Calculated properties

Task: estimate the r2SCAN ΔSCF on r2SCAN+rVV10 geometries result for a surface Rh atom (bonded to 9 Rh, and to Cl of the adsorbate; level with the adsorbate-free surface's top heavy atom; one of 2 alike) beside reacted AlCl3 (split into AlCl2 (on Rh) and Cl (on Rh)) on bare Rh(111) slab (at a coverage of 1.01/nm²) (remark: its lab check passed, but had no case like this; other products may be lower).
Answer: binding energy Eb of the rhodium 3d5/2 level with respect to the Fermi energy after calibration to one experimental line 306.89 eV, Rh 3d5/2 core-level shift with respect to the substrate line -0.33 eV, Rh 3d5/2 initial-state shift vs. the substrate line -0.38 eV and final-state (screening) contribution to the Rh 3d5/2 binding energy shift from the substrate line 0.05 eV